{"formula": "(001) TlCu₆S₄ surface", "sg": "I4/mmm", "xc": "RPBE", "remark": "relaxed again to a volume 8% larger than its try's", "oxygen adsorption energy calculated with the RPBE functional [eV]": 2.06}
{"formula": "(001) TiCo₂B₄ surface", "sg": "Immm", "xc": "RPBE", "oxygen adsorption energy calculated with the RPBE functional [eV]": 0.05}
{"formula": "C36 MgNi2", "sg": "P63/mmc", "case": "(10-10) surface", "xc": "RPBE", "oxygen adsorption energy calculated with the RPBE functional [eV]": -0.82, "CO adsorption energy (RPBE) [eV]": -1.93, "E_ads(O) − E_ads(CO) (RPBE) [eV]": 1.10}
{"formula": "(101̄7) Hf₂Nb₂C₃ surface", "sg": "R3̄m", "case": "slab: large", "xc": "RPBE", "oxygen adsorption energy calculated with the RPBE functional [eV]": -2.55}